Simulation summary

Within r²SCAN+rVV10, a scandium-for-antimony substitution (Sc_Sb) in orthorhombic antimony triselenide (Pnma) (Wyckoff position 4c, coordinated by 5 Se at an average distance of 2.84 Å) is found to have a shortest Sc–Se separation, defect charge +2 of 2.68 Å, a magnitude of the Sc displacement from its lattice site for defect charge +2 of 0.79 Å, a shortest Sc–Se separation, defect charge 0 of 2.55 Å and a magnitude of the Sc displacement from its lattice site for defect charge 0 of 0.26 Å.